Simulation summary

compound; space group; case; theory; remark; result
aqueous cleavage of the In-O bond of In(OH)2(H2O)-OZn(OH)(H2O)2 (a cluster model of an oxide of In, Ga, Zn or Sn, such as IGZO or ITO) by HF2⁻; -; pathway with the entering group first bound to the metal, at 1 M etchant with 3 more explicit waters; r2SCAN-D4/SMD//B3LYP-D4; "this method missed its lab check; the metal has fewer neighbors than in many solids, so may react far more easily than its film; the metal may hold too few waters; ωB97M-V's barriers on metals are below measured ones; forms with a further bridge, which can be much lower, were left out"; "effective activation Gibbs energy at 25 °C (maximum rise above the lowest preceding minimum, reactants included) 32.5 kJ/mol; log10(k_Eyring/s⁻¹) per bond at 25 °C with 1 mol/L etchant 7.1"
TiO2 (rutile phase, 8-f.u. supercell, 1 Ti replaced with Hf); -; (101) film coherently strained to RuO2, space group P-1; r2SCAN+rVV10; "not checked against measurements; for one orientation of the dopants"; "Hf effective coordination number 6; largest Hf displacement magnitude u_max from ideal positions 0.00 Å; largest O displacement magnitude u_max from ideal positions 0.14 Å"
a free-standing (111) film of 3 cation layers cut from polar orthorhombic (Pca21) ZrO2; -; polar axis c, 1×2 cell, with 1 × (O²⁻ added on the positive face and O²⁻ taken off on the negative face) per 92 Å² cell; r2SCAN+rVV10; not checked against measurements; "distance between cation planes 1 and 2, counting from the positively polarised side 3.019 Å; distance between cation planes 2 and 3, counting from the positively polarised side 2.950 Å"
gaseous ZrCl(OEt); -; name: chloro(ethoxo)zirconium; PBE0-D3(BJ)//ωB97X-D3(BJ); "the singlet is spin-contaminated, so the true gap may differ much; a ground state's spin is unsure"; singlet–triplet splitting ΔEST (singlet minus triplet, no ZPE) 0.12 eV
ionizing collision of an electron with a free TiI molecule yielding Ti + I⁺ + 2e; -; -; PBE0-D3(BJ)//ωB97X-D3(BJ); "not checked against measurements; includes a large, rough spin-orbit shift; a ground state's spin is unsure"; thermodynamic threshold energy at 0 K 13.70 eV
amorphous GaZnO_x (Ga/Zn = 2/1); -; "Ga atom (neighbours O at 1.82, 1.84 and 1.85 Å; nearest metal Ga at 2.75 Å; 1.92 Å from the defect) with the most spin in its sphere at an O vacancy holding one H (charge 0; as H on metal; the missing O was bonded to 3 Ga; nearest metals Ga at 1.6 Å, Ga at 1.9 Å, Ga at 2.1 Å, Ga at 3.6 Å and Ga at 3.6 Å)"; r2SCAN; "a learned potential made the glass; this form is never the stable one in HSE06"; "Ns↑ − Ns↓ in the atom's PAW sphere 0.069 electrons; atomic p spin population (PAW sphere) 0.088 electrons; local d spin magnetization in the PAW sphere 0.013 electrons"
Mo monomer on Ir(111); -; -; transition-state theory on RPBE with r2SCAN+rVV10's prefactor; the same calculation in r2SCAN+rVV10 missed its lab check on barriers; "single-path hopping rate in the most favorable direction at 25 °C 1400 s⁻¹; single-path hopping rate in the most favorable direction at 100 °C 110000 s⁻¹; single-path hopping rate in the most favorable direction at 250 °C 1.5e+07 s⁻¹; single-path hopping rate in the most favorable direction at 400 °C 2.4e+08 s⁻¹"
2H-WSe2 (P63/mmc) with Nb on 3.12% of the W sites (5.0×10²⁰ cm⁻³); -; bulk layered crystal, periodic array of neutral dopants, at the undoped r2SCAN+rVV10 lattice, no spin-orbit coupling; TASK on r2SCAN+rVV10 geometries; not checked against measurements; "rigid-band Fermi energy measured downward from the valence band edge of the dopant-free host at matched hole density 0.265 eV; DOS(EF) of the pristine host under equivalent rigid-band hole doping 4.3e+21 per eV per cm³"
4H-SiC; P63mc; interstitial N next to interstitial N, 4H polytype, charge -1, spin 1/2, about C1 symmetry, nucleus: Si with 4 C at 1.90 to 1.99 Å and 1 N at 1.97 Å, 1.97 Å from the atom with the most spin; DD-PBE0 on HSE06 geometries; this charge is never the stable one; N↑ − N↓ in the atom's Voronoi cell 0.011 electrons
gaseous GeHF2; -; name: difluorogermyl radical; ωB97M-V//ωB97X-D3(BJ); -; "energy change on structural relaxation of the cation after vertical ionization -1.25 eV; ΔE for anion relaxation from the neutral equilibrium structure -0.67 eV"
bare Rh(111); -; "C atom (in CO; bonded to O, and to 3 Rh of the surface) of the adsorbed product of the step CoCp(CO)2 → Co(C5H5)(CO)* + CO*, coverage 1.01 per nm²"; PBEsol ΔSCF on r2SCAN+rVV10 geometries; "its lab check passed, but had no case like this; the product may have lower forms"; carbon 1s electron binding energy below the Fermi level after calibration against a single experimental peak 285.43 eV
adsorbate-free Cu (111) facet; -; Ge atom (bonded to 3 Cu of the surface) of reacted GeH2 (split into Ge (on Cu) and 2 × H (on Cu)), 1.14 nm⁻² coverage; PBEsol ΔSCF on r2SCAN+rVV10 geometries; "not checked against measurements; a 3p hole stands in for the 3d one; other products may be lower"; ΔBE(Ge 3d5/2) vs. Ge bonded to 2 H in gas-phase GeH2, after adding the work function Φ of the adsorbate-free surface -4.17 eV
amorphous organosilicate dielectric (SiCOH) containing one -CH3 group per silicon atom (simulated as Si22C22O33H66); -; one Xe atom, static geometry at the minimum-energy site of one simulation cell, centre 2.68 Å from the closest atom of the guest-free glass, closest contact Xe···H = 3.07 Å; r2SCAN+rVV10; the glass is a bond-switching model; "highest harmonic normal-mode frequency of the gas species with the glass network fixed 50 cm^-1; 2nd highest harmonic eigenfrequency of the guest with the glass immobilised 40 cm^-1; harmonic wavenumber ν̃ of the 3rd highest guest mode in a rigid glass matrix 30 cm^-1"
CH3-functionalized a-SiO2 with 4.1 Si-CH3 sites per nm²; -; "C atom (in a molecule with no bond to the surface; bonded to 3 H and C; one of 4 alike) of intact adsorbed Zr(NEtMe)4, 0.69 nm⁻² coverage"; r2SCAN on r2SCAN+rVV10 geometries; one small patch, and a learned potential made the glass; "Bader charge on C in the ground state 0.08 e; C Bader charge (core-hole state, incl. hole charge) -1.08 e; number of electrons gained by the adsorbate on core-hole formation from Bader analysis, which overestimates the charge transfer 0.04; max–min spread in initial-state C 1s chemical shifts among like atoms 0.33 eV"
gas-phase oxidative addition Rh(hfac)(CO) + SiH4 → RhH(SiH3)(hfac)(CO); -; hfac: hexafluoroacetylacetonate; ωB97M-V//ωB97X-D3(BJ); this method missed its lab check on transition metals' reaction enthalpies; "ΔHr(T = 298 K) -157.8 kJ/mol; ΔrG(100 °C, 1 bar) -102.5 kJ/mol; ΔrG(200 °C, 1 bar) -87.1 kJ/mol; ΔrG(300 °C, 1 bar) -71.9 kJ/mol; ΔrG(400 °C, 1 bar) -56.7 kJ/mol"
Cl substituting for Si at the coincidence interface of B20 CoSi(001) with Ti(0001); -; substituting for Si 0.2 Å from the interface plane, towards the Ti, one solute atom per 1.15 nm², matched at 6:15 surface cells, rotated by 0°, Ti strained by 3.4% and -0.5%; r2SCAN; "not checked against measurements; an idealized interface, with no sites tried inside the Ti; the partner has distorted; a lower structure may exist; a lower, rearranged form isn't counted; the host has moments that may be an artifact; the interface was relaxed in a higher electronic state; the solute relaxes over 1 Å off that site"; E_seg vs. substitutional solute in bulk CoSi (E_seg < 0: segregation favored) -3.02 eV
ZrSi; Cmcm; randomly placed Si vacancies, 6.2 per 100 lattice sites, or 12% of the Si sites, atoms at rest, averaged over directions; PBEsol + Kubo-Greenwood; not checked against measurements; "residual electrical resistivity 150 micro-ohm cm; residual resistivity per unit defect concentration 24 μΩ cm per % of sites"
gaseous FeF⁻; -; quintet, anion of: iron monofluoride; ωB97X-D3(BJ); -; d(Fe–F) 1.849 Å
freestanding (010)-oriented monoclinic HfO2 (P21/c) thin film with a thickness of 6 cation layers; -; 1 O adsorbed as peroxide per 26 Å² cell on each surface; r2SCAN+rVV10; not checked against measurements; "modulus of the in-plane polar displacement uIP (cations relative to anions, slab centre) 0.056 Å; magnitude of the relative cation–anion displacement along the surface normal in the middle of the slab 0.000 Å"
amorphous oxide with a metal composition of In:Ga:Zn = 2:1:3; -; "O atom (bonded to 1 In, 1 Ga and 1 Zn; 3.99 Å from the defect) at an O vacancy holding two H (charge 0; as two H on metals; the missing O was bonded to 1 In and 2 Zn; nearest metals Zn at 2.2 Å, In at 2.2 Å, Zn at 2.4 Å, In at 2.9 Å and Zn at 3.2 Å)"; r2SCAN; "not checked against measurements; a learned potential made the glass; with the core hole its sign may differ"; "initial-state chemical shift of the O 1s binding energy from its mean in the defect-free film 0.10 eV; O 1s binding energy shift in the initial-state approximation, relative to the same atom without the defect 0.05 eV"
h-BN; P63/mmc; vacancy of B, at the measured lattice, charge -2, spin 1/2, about Cs symmetry, nucleus: N with 2 B at 1.39 to 1.40 Å, with the most spin, mean of 2 alike; DD-PBE0 on HSE06 geometries; the sign means little, as η is near 1; ¹⁴N nuclear quadrupole coupling constant -0.79 MHz
gas-phase reaction Ir(acac)(cod) → Ir(cod) + acac; -; acac: acetylacetonate, cod: 1,5-cyclooctadiene; a collision-limit estimate on CCSD(T)//PBE0-D3(BJ) with Lindemann falloff; not checked against measurements; decadic logarithm of the maximum rate coefficient in s⁻¹ at 300 °C in 100 Pa of N2 -23.4
perovskite superlattice with SrTiO3 and LaScO3 layered parallel to the (111) plane; -; alternating layers 3 and 1 cation planes thick, no external stress, P1 structure, pseudocubic setting with a ≤ b ≤ c; r2SCAN+rVV10; "not checked against measurements; the cell is polar, so this may be a frozen ferroelectric's response; its symmetry isn't settled; omits the quantum motion that keeps real SrTiO3 non-polar"; polarization estimated from nominal ionic charges 8.8 μC/cm²
silicon; -; C interstitial complexed with a substitutional Sn impurity (C_i–Sn_Si), charge +1, spin 1/2, about Cs symmetry, nucleus: Si with 4 Si at 2.33 to 2.36 Å, 3.39 Å from the atom with the most spin, mean of 2 alike; HSE06; sensitive to the k-mesh; "N↑ − N↓ in the atom's Voronoi cell 0.038 electrons; Ns↑ − Ns↓ in the atom's PAW sphere 0.003 electrons; PAW-sphere p spin population of the atom 0.016 electrons; d-projected spin magnetization within the atom's PAW sphere 0.001 electrons"